First-principles data

With r²SCAN ΔSCF on r²SCAN+rVV10 geometries, we obtain for a surface Hf atom (bonded to 6 O, and to N of the adsorbate; 3.0 Å below the adsorbate-free surface's top heavy atom) beside reacted Hf(NMe2)4 (turned into C8H25HfN4 (with H from the slab, on Hf and O)) on amorphous HfO₂ with 6.7 OH groups/nm² (at a coverage of 0.84/nm²) (remark: its lab check passed, but had no case like this; one small patch, and a learned potential made the glass; its calibration, in a metal, may not carry over; other products may be lower; less sure for a transition metal in a compound) a core-level Hf 4f7/2 binding energy (from the vacuum level of the adsorbate-free surface, calibrated to one measured line) of 21.00 eV.